Simulation summary

| Compound | Symmetry | Case | Method | Remark | Result |
|---|---|---|---|---|---|
| Hf1 Ta1 V4 | R-3m | - | AM05 | doubtful: it includes the strain energy of another functional's geometry | formation energy from the elements -0.02 eV atom⁻¹ |
| O5 Sn1 W1 | Pmn21 | - | SevenNet-l3i5 (machine-learned potential) | - | volume per atom 14.6 Å³ per atom |
| Ir2 Ni1 Ru1 | P3m1 | - | DFT-PBEsol | - | in-plane ρ_0 × λ (⊥ c) 5.293 10⁻¹⁶ Ω m²; ρ_0 × λ (∥ c) 5.503 10⁻¹⁶ Ω m² |
| Ba2 O6 Ta1 Ti1 | P4/mmm | - | rSCAN | doubtful: it includes the strain energy of another functional's geometry | formation energy from the elements -3.32 eV atom⁻¹ |
| Hf2 O8 Ti1 V1 | P2 | ε = +2.4% along [010], all other strain components zero | DFT-PBEsol | - | mean nearest-neighbour distance 1.956 Å; shortest Hf–neighbor distance in the first coordination shell 2.055 Å; maximum first-shell bond length around hafnium 2.093 Å |
| Mn2 O13 Sb2 Sn4 | Imm2 | - | PBE+U | - | volume per atom 13.3 Å³ per atom |
| Fe2 Mn1 Ni3 | Pmmm | - | DFT-PBEsol | - | unit-cell parameter a 2.456 Å; unit cell dimension b 3.554 Å; length of lattice vector c 7.390 Å; ρ 8.822 g/cc; mean nearest-neighbour distance 2.453 Å |
| Ge1 O3 Sn1 | Amm2 | - | PET-OMat-S (machine-learned potential) | without LO-TO splitting | highest optical phonon frequency at Γ 662 cm-1 |